Computed values

r2SCAN gives a Ru_i center in baddeleyite-type HfO2 (total magnetic moment 1 μB for q = +3 and 2 μB for q = +2) (remark: the spin is unsure; this method missed its lab check) a transition level above valence band (+3/+2) of 1.13 eV and a transition level below conduction band (+3/+2) of 3.46 eV. DD-RSH-CAM predicts that a F_i center in diamond-cubic Ge in Fd-3m (remark: an unsure finite-size correction; a charge may not be stable; a lower state may be missing; spin-orbit coupling matters here, and is left out; this method missed its lab check) has a transition level above valence band (+1/-1) of 0.07 eV and a transition level below conduction band (+1/-1) of 0.64 eV. HSE06 (relaxed in HSE06) gives N on O's site in amorphous In-Ga oxide (In:Ga = 2:1) (at an O site originally bonded to Ga at 1.92 Å, Ga at 1.94 Å, In at 2.06 Å) (remark: a learned potential made the glass; not checked against measurements, and a related check on crystals missed; one site in one model; the glass itself moved as HSE06 relaxed it) a transition level above valence band (+1/-1) of 2.28 eV. HSE06 predicts that Cr-for-Mo substitution in a freestanding 2H-phase MoS2 monolayer (remark: such values missed their lab check) has a transition level above valence band (+1/0) of -0.14 eV, a transition level below conduction band (+1/0) of 2.36 eV, a transition level relative to the vacuum level (+1/0) of -6.51 eV, a transition level above valence band (0/-1) of 1.78 eV, a transition level below conduction band (0/-1) of 0.45 eV and a transition level relative to the vacuum level (0/-1) of -4.60 eV. r2SCAN gives Ge on N's site in β-Si3N4 in P63/m (on the N site with 3 Si neighbours at a mean 1.73 Å, net spin 1 μB at charge +2 and 0 μB at charge +1) (remark: one charge is never the lowest (negative U); one charge would lose its carrier to a band; this method missed its lab check) a transition level above valence band (+2/+1) of -0.20 eV and a transition level below conduction band (+2/+1) of 5.19 eV. DD-r²SCAN predicts that a V_Ga center in β-Ga2O3 (Ga site type: 4 × O at mean 1.84 Å, spin polarization 1 μB at q = -2 and 0 μB at q = -3, metastable minimum used for q = -3) (remark: one charge is never the lowest (negative U); an unsure charge correction) has a transition level above valence band (-2/-3) of 3.21 eV and a transition level below conduction band (-2/-3) of 2.33 eV. rev-vdW-DF2 gives the Ti adatom defect in free-standing monolayer WS2 (2H phase) (remark: such values missed their lab check) a transition level above valence band (+2/+1) of -0.18 eV, a transition level below conduction band (+2/+1) of 2.04 eV and a transition level relative to the vacuum level (+2/+1) of -6.11 eV. HSE06 gives a Si_N center in wurtzite AlN (spin magnetic moments of 0 and 1 μB in charge states +5 and +4, respectively, metastable in charge state +4) (remark: the same atoms are lower as another defect; it has rearranged away from the named sites; one charge is never the lowest (negative U); an unsure charge correction) a transition level above valence band (+5/+4) of 2.06 eV and a transition level below conduction band (+5/+4) of 3.54 eV. HSE06 gives a V_O center in α-quartz O2Si in P3_221 (total magnetic moment 0 μB for q = +2 and 1 μB for q = +1) (remark: one charge is never the lowest (negative U)) a transition level above valence band (+2/+1) of 3.29 eV and a transition level below conduction band (+2/+1) of 4.53 eV. HSE06 gives the H_i-O_i associate in monoclinic O2Zr (charge-state-specific ground-state geometry) (remark: not checked against measurements) a transition level above valence band (+1/-1) of 2.10 eV, a pressure coefficient of the transition level's height above the valence band (+1/-1) of 1 meV/GPa and a pressure coefficient of the transition level's depth below the conduction band (+1/-1) of -4 meV/GPa. r²SCAN+rVV10 gives Ga on Se's site in free-standing monolayer GaSe (remark: such values missed their lab check) a transition level above valence band (0/-1) of 1.31 eV, a transition level below conduction band (0/-1) of 1.28 eV and a transition level relative to the vacuum level (0/-1) of -4.78 eV. HISS gives the V_Ga-H_i associate in alpha-GaN (total magnetic moment 1 μB for q = -1 and 0 μB for q = -2) (remark: this method missed its lab check) a transition level above valence band (-1/-2) of 2.18 eV and a transition level below conduction band (-1/-2) of 1.88 eV.